Calculated properties

rev-vdW-DF2 gives the reaction (MeCp)* → cyclo[C(CH3)CHCCHCH]* + H* on Al-terminated D023-ZrAl3(110) (remark: this method missed its lab check) an activation energy from the adsorbed reactant of 1.25 eV.
DD-PBE0 predicts that hydrogen interstitial (H_i) in amorphous SnO2 (simulation cell of 156 atoms, sample ID 1, Fermi level at the conduction band bottom, energies vs. ½H2) (remark: a learned potential made the glass; not checked against measurements) has an E_form (q = +1, most stable site) of -1.49 eV and a formation energy at the most stable site in charge state -1 (hydride only at charge -1) of 0.39 eV.
ωB97M-V/SMD//B3LYP-D4 predicts that the aqueous oxidation of the Si-H bond of SiF3-H by peracetic acid with HF (3 more explicit waters, c(etchant) = 1 mol/L, etchant preassembled, oxidation in multiple steps) (remark: this method missed its lab check) has a gas-phase ΔEel part of the activation Gibbs energy at 25 °C of 113.8 kJ mol⁻¹, an implicit-solvent correction to the activation free energy at 25 °C of -38.9 kJ mol⁻¹, a ZPE contribution to ΔG‡ at 25 °C of -4.5 kJ mol⁻¹, a ΔH_therm contribution to ΔG‡(25 °C) of -3.3 kJ mol⁻¹ and an entropic contribution (−TΔS‡) to the Gibbs free energy of activation at 25 °C of 7.7 kJ mol⁻¹.
r²SCAN+rVV10 predicts that W(NtBu)2(NMe2)2 adsorbed on bare Al(111) (coverage 0.69 per nm², intact) has a ΔΦ_ads of -1.27 eV.
r²SCAN+rVV10 predicts that the band of the Hf-Cl stretch of Cl bonded to Hf (one mode per cell) at the reacting site after the step B-O-H* + HfCl4 → B-O-HfCl3* + HCl (earlier: BCl3 binds at O-H and loses Cl as HCl, then H2O replaces the grafted group's Cl with OH, releasing HCl (twice)) on α-cristobalite SiO2(101) with 4.9 single silanols per nm² (1.6 nm² cell) (remark: the product may have lower forms) has an avg. bond length (stretching bonds) of 2.402 Å and a Cartesian interatomic force constant along the bond of 9.7 eV/Å².
DFT-r2SCAN gives an O atom (bonded to 1 In, 1 Ga and 2 Zn; 3.97 Å from the defect) at an O vacancy holding one H (charge -1; as H on metal; the missing O was bonded to 1 In, 1 Ga and 2 Zn; nearest metals Ga at 1.7 Å, Zn at 1.9 Å, In at 2.1 Å, Zn at 2.2 Å and Zn at 3.4 Å) in a-InGaZnO4 cooled at a rate of 270 × 10¹² K/s (remark: such values missed their lab check; a learned potential made the glass; metals trap two of the electrons, and in HSE06 such forms are almost never as stable as charge +1) a ¹⁷O quadrupolar coupling constant C_Q of -2.60 MHz and an asymmetry ηQ of the quadrupole coupling tensor of 0.31.
HSE06-D3(BJ)//r²SCAN+rVV10 predicts that the etch step CH3F(g) → CH3 (on 1 O) + F (on 1 Al), with the surface's O-Al and O-Al formed, and O-Al parted (CH3F breaking its C-F bond) on bare amorphous Al2O3 (1.11 nm² cell) (remark: one patch of a glass that a learned potential made) has a calculated electronic gap of the starting thin slab model, counting surface states of 5.36 eV, a highest occupied level of the slab relative to the vacuum level before reaction of -8.05 eV, a vacuum-aligned LUMO level of the starting slab of -2.69 eV, a calculated electronic band gap of the thin slab in the transition structure, with surface states included of 3.73 eV and a calculated thin-slab band gap including surface states with the products adsorbed of 4.71 eV.
LAK ΔSCF on r²SCAN geometries gives an O atom (neighbours Ga at 1.80 Å (which has 4 O), Zn at 1.88 Å (3 O), Zn at 1.93 Å (4 O); 2.96 Å from the defect) at an O vacancy holding one H (charge +1; as H on metal; the missing O was bonded to 2 Ga and 1 Zn; nearest metals Zn at 1.9 Å, Ga at 2.0 Å, Ga at 3.1 Å, Zn at 3.3 Å and Zn at 3.5 Å) in gallium zinc oxide (amorphous, 1 Ga per 1 Zn) (remark: not checked against measurements; a learned potential made the glass; without the cell's charged background, about 0.2 eV higher per unit of positive charge) an O 1s chemical shift in binding energy, referenced to the average of all O sites in the defect-free film of 0.19 eV.
r²SCAN ΔSCF on r²SCAN+rVV10 geometries gives a surface N atom (bonded to 5 Ti, and to Ni of the adsorbate; 0.1 Å below the adsorbate-free surface's top heavy atom) beside reacted NiCp2 (split into C5H5Ni (on N) and C5H5 (on Ti)) on clean TiN(100) surface (surface concentration Γ = 0.86 nm⁻²) (remark: its lab check passed, but had no case like this; other products may be lower) an EB(N 1s) (EF = 0, calibrated to one experimental line) of 397.44 eV, a ΔBE(N 1s) vs. the substrate peak of 0.23 eV, a N 1s core-level shift excluding final-state screening, relative to the same line of the substrate of 0.23 eV and a final-state relaxation term in BE(N 1s) − BE(substrate N 1s) of 0.00 eV.
binary-encounter-Bethe (BEB) theory on G0W0 levels//ωB97X-D3(BJ) predicts that gaseous SbH2Et (name: ethyldihydridoantimony) (remark: not checked against measurements) has an electron energy at the peak of the ionisation cross section of 62 eV.
HISS predicts that interstitial carbon near the interface between nitrided SiO2 and 4H-SiC(11-20) (2.3 Å into the 4H-SiC from interface 2, bonded to 1 C + 1 N + 1 Si at charge +2, bonded to 4 Si at charge -1) (remark: one site in one model; shallow levels aren't counted; the defect moves or rebonds away from this site; its depth differs with its charge) has a most stable defect charge state at the valence-band edge of 4H-SiC of 1 e and a stable defect charge in the n-type limit (EF = E_CBM) of 4H-SiC of -1 e.
PBEsol on rescaled r²SCAN geometries gives (110) cleavage of ZrBaO3 [Pm-3m, cubic] (cubic perovskite, stepped cleavage in a 5.95 × 8.41 Å surface cell) (remark: not checked against measurements) a relaxed W_sep (two-surface total, lowest-energy r2SCAN geometry found) of 2.48 J/m².
PBEsol on HSE06 geometries predicts that the gold-selenium pair (Au_Si–Se_Si) in diamond cubic Si (charge +2, spin 1/2, about Cs symmetry, nucleus: Si with 3 Si at 2.32 to 2.35 Å and 1 Au at 2.41 Å, with the most spin) has a local spin population from Voronoi analysis of 0.169 electrons.
r²SCAN+rVV10 predicts that a C atom (in C5O5W; bonded to O and W, and to 2 Ru of the surface) of the adsorbed product of the step W(CO)6 → W(CO)5* + CO* on bare Ru(0001) surface (surface concentration Γ = 0.99 nm⁻²) (remark: the product may have lower forms) has an interatomic distance between bonded C and O atoms of 1.22 Å, an interatomic distance between bonded C and W atoms of 2.09 Å, a shortest adsorbate–surface C–Ru distance of 2.17 Å, a maximum C–Ru bond distance to the substrate of 2.36 Å and a height h above the top non-H atom of the adsorbate-free slab of 1.8 Å.
ωB97X-D3(BJ) gives the reactant complex of the gas-phase protolysis Ru(acac)2(CO)2 + HCl → Ru(acac)Cl(CO)2 + Hacac (singlet; Hacac: acetylacetone (enol), acac: acetylacetonate) a d(Ru–O) for the bond broken by the reaction of 2.05 Å, a Ru-O Mayer bond order (bond broken by the reaction) of 0.86, a d(H–Cl) for the bond broken by the reaction of 1.31 Å, a H-Cl Mayer bond order (bond broken by the reaction) of 0.91, a Ru-Cl bond distance (bond that forms during the reaction) of 4.47 Å and a MBO of the Ru–Cl bond that forms in the reaction of 0.00.
r²SCAN+rVV10 predicts that wurtzite ZnO with Ce on 2.08% of the cation sites and compensating vacancies on 2.08% of the cation sites (stress-free, one quasi-random Zn46CeO48 cell, single domain) has a clamped-ion e33 of -0.69 C/m2, an internal-strain part of the piezoelectric stress constant e33 of 2.10 C/m2 and an unrelaxed-ion elastic constant C33 of 313 GPa.
RPBE on r²SCAN geometries predicts that one impact of a neutral 25 eV Xe atom on bare W(110) (incident along the normal, on a line that passes 0.87 Å from W at the top and 0.84 Å from W 2.1 Å below the top, slab at 0 K, at the moment of the greatest force on the projectile) (remark: not checked against measurements; one trajectory, not a mean) has a potential energy referenced to the undisturbed surface and a distant projectile of 14.13 eV.
harmonic transition-state theory on r²SCAN+rVV10//rev-vdW-DF2 predicts that the surface reaction SiH2I2(ad) → SiHI2(ad) + H(ad) on the Si termination of C54-TiSi2(111) in the presence of 10.3 preadsorbed Cl atoms per nm² (A = 1.36 nm²) (remark: the same calculation in rev-vdW-DF2 missed its lab check on clean surfaces' barriers; the layer has a lower arrangement that the search missed; the surface itself rearranges; counts from the reactant's rearranged layer; may include a further rebuilding of the surface; the barrier may be too low, as DFT didn't follow the whole path) has a log10 of the reactive uptake coefficient at 300 °C, excluding site blocking by the layer of -13.6.
DFT-r2SCAN gives interstitial H in amorphous In2O3 (in cells of 150 atoms) (simulation cell of 150 atoms, sample ID 5, Fermi level at the conduction band bottom, energies vs. ½H2) (remark: a learned potential made the glass; the activation energy is too high, to judge by measurements on In-Ga-Zn oxides) a ΔEf(min) + ΔEm(long-range) for charge state +1 of -0.41 eV.
G0W0@ωB97X-D3(BJ)//ωB97X-D3(BJ) gives gaseous SbOBr2 (name: dibromooxoantimony) (remark: not checked against measurements) a vertical ionization energy from occupied level 1 (counted from the HOMO, degenerate levels as one) of 10.4 eV, a vertical ionization energy from occupied level 2 (counted from the HOMO, degenerate levels as one) of 10.9 eV, a vertical ionization energy from occupied level 3 (counted from the HOMO, degenerate levels as one) of 11.0 eV, a vertical ionization energy from occupied level 4 (counted from the HOMO, degenerate levels as one) of 11.1 eV, a vertical ionization energy from occupied level 5 (counted from the HOMO, degenerate levels as one) of 11.4 eV and a vertical ionization energy from occupied level 6 (counted from the HOMO, degenerate levels as one) of 11.7 eV.
r²SCAN+rVV10 predicts that one triplet O2 molecule in non-crystalline CaMgSi2O6 (at rest in the lowest-energy site of one cell, centered 1.71 Å from the nearest atom of the pristine glass, shortest contact O–Ca 2.46 Å) (remark: a learned potential made the glass; bonds of the glass change; the search can miss sites where the gas takes an electron or reacts) has a highest harmonic eigenfrequency of the guest with the glass immobilised of 1460 cm-1, a harmonic wavenumber ν̃ of the 2nd highest guest mode in a rigid glass matrix of 280 cm-1, an ω_harm of the guest (3rd highest mode, fixed host) of 200 cm-1, a guest harm. vib. freq. (4th highest, glass fixed) of 130 cm-1, a guest harm. vib. freq. (5th highest, glass fixed) of 120 cm-1 and a guest harm. vib. freq. (6th highest, glass fixed) of 100 cm-1.
r²SCAN+rVV10 on r²SCAN geometries gives the recoil ejection of O from the surface of chlorinated monoclinic HfO2(-111) (2.3 terminal Cl nm⁻², 6.9 bridging Cl nm⁻²) (O recoil at polar 50° from the outward normal, random open azimuth, O 2.20 Å below the topmost atom with 3 bonds to surface Hf atoms, 1.31 nm² slab cell, 0 K) (remark: not checked against measurements) a single-point removal energy of neutral O with no geometry optimization of 9.35 eV.
r²SCAN+rVV10 predicts that the etch step (*Ge)GeF3 + *Ge-F → *Ge + *Ge + GeF4(g) (GeF4 leaving, with a neighbour's F; once the site has reacted with 2 F2) on Ge(110), with one F on each top Ge atom (1.36 nm² cell) (remark: so low a frequency is only rough) has a lower limit of the transition-state imaginary vibrational frequency of 21 cm-1.
DD-PBE0 on HSE06 geometries predicts that Hf on Zr's site next to Ti on Zr's site in monoclinic ZrO2 [P21/c] (charge -2, spin 1, about C1 symmetry, nucleus: O with 2 Zr at 2.11 to 2.23 Å, 1 Hf at 2.15 Å and 1 Ti at 2.25 Å, 2.25 Å from the atom with the most spin) has an isotropic ¹⁷O HFCC of 1.30 MHz, a ¹⁷O anisotropic hfi parameter (A∥ − a)/2 of -1.38 MHz, a ¹⁷O CQ of 0.35 MHz and a local spin population from Voronoi analysis of 0.039 electrons.